Calculated properties

formula & symmetry & system & method & remark & result \\
\hline
bare Al(111) & - & C atom (bonded to 3 H and C; one of 4 alike) of intact adsorbed Hf(NEtMe)4, coverage 0.69 per nm² & r2SCAN on r2SCAN+rVV10 geometries & - & Bader charge of C (ground state) 0.01 e; range of the initial-state C 1s shifts over the like atoms (highest less lowest) 0.40 eV \\
gas-phase protolysis NbH3Cp2 + HI → NbH3CpI + CpH & - & - & r2SCAN-D4 on a saddle from the learned potential OrbMol-v2 & not checked against measurements; DFT didn't confirm this saddle & transition-state electronic energy relative to the separated reactants (singlet path, step 1 of 2) 80.1 kJ/mol \\
BPSG dielectric containing three boron and two phosphorus atoms per 14 silicon atoms (represented by Si28B6P4O75) & - & reaction Si-O + H2S → Si-SH + H-O of one molecule with one Si-O bond, local geometry of one site picked for a low-energy final state: 1.6 Å bond from the attacked Si (4 O ligands) to the leaving O (bound to 1 B and 1 Si, 140° apart) & transition-state theory on r2SCAN+rVV10 & not checked against measurements; the glass is a bond-switching model; may be several orders of magnitude too high; no tunnelling or back reaction & log10 of the rate constant in s⁻¹ (once the molecule is beside the bond, 25 °C) -27.9; log10 of the rate per bond in s⁻¹ (in equilibrium with the gas at 1 bar, 25 °C) -29.7 \\
amorphous InGaZnO_x (In/Ga/Zn molar ratio 5/1/3) & - & O atom (bonded to 1 Ga and 2 Zn; 3.61 Å from the defect) at an O vacancy holding one H (charge -1; as H on metal; the missing O was bonded to 4 In; nearest metals In at 1.7 Å, In at 1.8 Å, In at 2.2 Å, In at 2.4 Å and Zn at 3.2 Å) & r2SCAN & such values missed their lab check; a learned potential made the glass; it may ionize in a larger cell; metals trap two of the electrons, and in HSE06 such forms are almost never as stable as charge +1 & quadrupole coupling C_Q of ¹⁷O 5.27 MHz; field-gradient asymmetry η 0.46 \\
α-cristobalite SiO2(101) slab with single (Q3) silanols at a coverage of 4.9 nm⁻² & - & O atom (in CHMnO2; bonded to C; accepting an H bond from O) of the adsorbed product of the step O-Mn(EtCp)* + HCOOH → O-Mn(O2CH)* + EtCpH (earlier: Mn(EtCp)2 binds at O-H and loses EtCp as EtCpH), adsorbed at a surface density of 0.61 × 10¹⁴ per cm² & PBEsol ΔSCF on r2SCAN+rVV10 geometries & its lab check passed, but had no case like this; the product may have lower forms & core-level O 1s binding energy (from the vacuum level of the adsorbate-free surface, calibrated to one measured line) 537.77 eV; core-level O 1s binding-energy shift (relative to the substrate's own line) -0.17 eV \\
GaN(10-10) (clean surface) & - & C atom (bonded to H, 2 C and Pt) of intact adsorbed Pt(MeCp)Me3, adsorbed at a surface density of 1.01 × 10¹⁴ per cm² & HSE06 ΔSCF on r2SCAN+rVV10 geometries & its lab check passed, but had no case like this; partly dissociated, with a bond stretched by over 18%; at best metastable, as a reacted form is lower & core-level C 1s binding energy (from the vacuum level of the adsorbate-free surface, calibrated to one measured line) 289.14 eV \\
alpha-Al2O3 & R-3c & Cl on O's site next to interstitial O, charge 0, spin 1/2, about C1 symmetry, nucleus: Al with 4 O at 1.77 to 1.85 Å and 1 Cl at 2.28 Å, 2.93 Å from the atom with the most spin & HSE06 & this charge is never the stable one; the isotropic part lacks core polarization & principal ²⁷Al hyperfine value (smallest in size) -13.5 MHz; principal ²⁷Al hyperfine value (middle in size) -15.9 MHz; principal ²⁷Al hyperfine value (largest in size) -16.5 MHz \\
[Ru(NO3)2(H2O)4] in water & - & octahedral, singlet, ligand bound by 2 O; ligand, in any protonation state: nitrate & ωB97M-V/SMD//B3LYP-D4 with no outer waters & - & HOMO energy -8.028 eV; LUMO energy (may be a diffuse state) 0.580 eV; continuum solvation energy -159.9 kJ/mol; dipole moment 16.80 D \\